Compound; System; Method; Hirshfeld charge on Cr [e]; Hirshfeld charge on each acetato ligand [e]; Hirshfeld spin population on the Cr atom; Hirshfeld spin population on each acetato ligand
gaseous Cr(OAc)3; name: tris(acetato)chromium; ωB97X-D3(BJ); 0.65; -0.21; 2.82; 0.06